Computed values

α-cristobalite SiO2(101) with 4.9 single silanols per nm², those unreacted O-H bonds that were held in place (4 per cell) around the step Ru(chd)(CO)3 → Ru(chd)(CO)2* + CO (chd = 1,3-cyclohexadiene), 1.6 nm² cell / finite-field PBEsol (remark: not checked against measurements; each bond is taken as a local mode) / total integrated IR intensity of their stretching bands before the step (out-of-plane polarization): 24 km/mol
dimerized Si(100) slab (2×1 reconstruction, one terminal H per dimer atom), those unreacted Si-H bonds that were held in place (7 per cell) around the step Si-H* + HfCl4 → Si-HfCl3* + HCl, 1.2 nm² surface cell / finite-field PBEsol (remark: not checked against measurements; each bond is taken as a local mode) / total integrated IR intensity of their stretching bands before the step (out-of-plane polarization): 95 km/mol